Crystal; Space group; System; Theory; Remark; Result
monoclinic HfO2; P21/c; Ba on Hf's site next to interstitial Li, charge 0, spin 1/2, about C1 symmetry, nucleus: O with 1 Li at 1.96 Å, 2 Hf at 2.00 to 2.09 Å, 1 O at 2.06 Å and 1 Ba at 2.51 Å, 2.06 Å from the atom with the most spin; r2SCAN on HSE06 geometries; this charge is never the stable one; "quadrupolar coupling constant χ of oxygen-17 -4.65 MHz; Voronoi atomic spin population ρ 0.357 electrons"
reaction Hf(NH3)Cp2Cl* → Hf(NH2)Cp2Cl* + H* on Hf/N-terminated HfN(100); -; -; rev-vdW-DF2; this method puts whole depositions too far uphill; ΔrE for separately adsorbed species -2.41 eV
gaseous YCl2(NCO); -; name: dichloro(isocyanato)yttrium; binary-encounter-Bethe (BEB) theory on G0W0 levels//ωB97X-D3(BJ); not checked against measurements; "total electron ionization cross section at 12 eV 0.147 Å²; total electron ionization cross section at 15 eV 2.24 Å²; total electron ionization cross section at 20 eV 5.87 Å²; total electron ionization cross section at 30 eV 10.7 Å²; total electron ionization cross section at 50 eV 14.7 Å²; total electron ionization cross section at 70 eV 15.6 Å²"
gallium(III) nitride; P6₃mc, hexagonal; ordered alloy formed by replacing 1 out of every 8 Ga atoms with Mg, wurtzite structure, neutral Ga7MgN8 cell of symmetry P3m1, in tension along [0001], other stresses relaxed; RPBE; -; "true axial stress σt under 13.8% tensile strain 24.5 GPa; true axial stress σt under 15% tensile strain 18.4 GPa"
AlH2(EtCp) adsorbed on Al-terminated Ni2Al3(10-11); -; -; detailed balance with unit sticking on optB88-vdW//rev-vdW-DF2; "the same calculation in rev-vdW-DF2 missed its lab check on binding energies; an adsorbate's ring lies on the surface, and has nearly left its metal"; "common logarithm of the desorption rate coefficient k_des in s⁻¹ at 200 °C -5.7; common logarithm of the desorption rate coefficient k_des in s⁻¹ at 300 °C -1.1; common logarithm of the desorption rate coefficient k_des in s⁻¹ at 400 °C 2.1"
gas-phase dissociation W(CO)4(PMe3)⁺ → W(CO)4⁺ + PMe3; -; -; ωB97M-V//ωB97X-D3(BJ); "not checked against measurements; far from the other functionals"; dissociation energy (T = 0 K) 3.02 eV
amorphous SiO₂ with a surface F coverage of 4.1 nm⁻²; -; "etch step (*O)2SiF2 + HF(g) + NH3(g) → (*O)SiF3 + *OH + NH3(g) (HF breaking the Si-O back bond, with NH3 as the proton's relay; once the site has reacted with 1 HF), at the Si that starts bonded to F at 1.56, F at 1.57, O at 1.60 and O at 1.60 Å, whose 1.60 Å bond breaks, 1.45 nm² cell"; HSE06-D3(BJ)//r2SCAN+rVV10; "r2SCAN+rVV10 missed its lab check on barriers; one patch of a glass that a learned potential made; one site of one small amorphous model; the surface is metastable, as it has a lower form"; "ΔE‡ from an intermediate 0.29 eV; saddle-point energy relative to the separated-reactant asymptote -0.94 eV; activation energy Ea of the reverse reaction from an intermediate 0.46 eV; effective barrier (largest energy rise from an earlier to a later state along the pathway, including desorption) 0.80 eV"
Si₀.₅Ge₀.₅(100)-2×1:H (one per dimer atom) + O (0.8 per nm²); -; recoil ejection of SiO from the surface, kick along the outward normal to the group SiO as a whole with ligands that it shared with its neighbours, which has 3 Si-Ge and 1 O-Si bonds to the surface and whose Si lies 2.83 Å below the highest atom, 1.22 nm² cell at 0 K; RPBE on r2SCAN geometries; not checked against measurements; unrelaxed removal energy of neutral SiO (all atoms fixed) 5.90 eV